r²SCAN with HSE06 band edges gives a substitutional Mg impurity at the Sc site in wolframite-type ScTaO₄ (remark: further charges may be stable) a luminescence band width at room temperature for capture of an electron by the defect with charge 0 of 0.72 eV. r²SCAN with HSE06 band edges predicts that the O vacancy in KScO₂ in R3̄m (remark: further charges may be stable) has an emission linewidth at room temperature for hole capture by the +1 charge state of 0.63 eV. r²SCAN with HSE06 band edges gives an O self-interstitial in baddeleyite TiO₂ a luminescence band width at room temperature for capture of an electron by the defect with charge -1 of 0.73 eV. r²SCAN+rVV10 with HSE06 band edges gives the Sb vacancy in Ca₆Sb₂AsP in P2₁/c a luminescence band width at room temperature for capture of an electron by the defect with charge +2 of 0.31 eV. r²SCAN with HSE06 band edges gives a Ti self-interstitial in In₂TiO₅ in Pnma (remark: further charges may be stable) an emission linewidth at room temperature for hole capture by the +3 charge state of 0.64 eV. r²SCAN+rVV10 with HSE06 band edges gives Sr on Tb's site in Sr2TbAlSe5 in Cmc21 (remark: further charges may be stable) a luminescence band width at room temperature for capture of an electron by the defect with charge 0 of 0.35 eV. r²SCAN with HSE06 band edges gives the W vacancy in cation-ordered wurtzite Zn₃WN₄ (remark: further charges may be stable) an emission linewidth at room temperature for hole capture by the +1 charge state of 0.64 eV. r²SCAN with HSE06 band edges gives the Ga vacancy in alpha-GaN a luminescence band width at room temperature for capture of an electron by the defect with charge 0 of 0.37 eV.